{"formula": "Nb3TeBr7", "sg": "P3m1", "xc": "r²SCAN+rVV10 with independent particles and G0W0's gap", "independent-particle electronic dielectric constant": 7.16, "polarization-dependent absorption edge shift [eV]": 0.04}
{"formula": "SrBaSeS", "sg": "No. 160", "xc": "DFT (r2SCAN)", "average electron effective mass [m_e]": 0.43}
{"formula": "AgNa₃Br₄", "sg": "No. 221", "xc": "DFT (r2SCAN)", "remark": "without LO-TO splitting", "highest-frequency Γ mode without LO–TO splitting [cm-1]": 163}
{"formula": "Zn₃LiAsSe₂", "sg": "No. 44", "xc": "a calculation of effective masses (r²SCAN on HSE06's structure, without spin-orbit coupling)", "hole effective mass in the lightest direction [m_e]": 0.20, "highest hole effective mass in any crystal direction [m_e]": 8.63, "splitting between the top two valence bands at the VBM [eV]": 0.11, "minimum CB to CB+1 separation ΔE_min around the CBM [eV]": 1.90, "smallest separation ΔE_min to the next band for near-edge hole states [eV]": 0.05, "average effective mass of the heavier carrier (r2SCAN) [m_e]": 0.47}
{"formula": "antiperovskite AlCe₃N", "xc": "r²SCAN+rVV10", "formation energy [eV per atom]": -0.87}
{"formula": "OsWTa₂", "sg": "No. 225", "xc": "DFT (PBEsol)", "intrinsic resistivity at 300 K [μΩ-cm]": 8.3}
{"formula": "CsSiI3", "sg": "R3m", "xc": "DFT (PBE)", "computed smallest direct gap [eV]": 0.61}
{"formula": "Ti₃N₂H", "sg": "No. 71", "xc": "DFT (r2SCAN)", "minimum eigenvalue of the electron-phonon resistivity tensor ρ_e-ph at 300 K [μΩ-cm]": 15.07, "electrical resistivity anisotropy ratio (max/min)": 3.16, "phonon contribution to the resistivity at 77 K (Ziman formula, r2SCAN meta-GGA) [μΩ-cm]": 1.99, "temperature coefficient of resistivity (TCR) due to electron-phonon scattering at 300 K, calculated with r2SCAN [% per K]": 0.452, "τ_Drude (300 K, r2SCAN) [fs]": 10.2, "ħω_p (r²SCAN) [eV]": 4.23}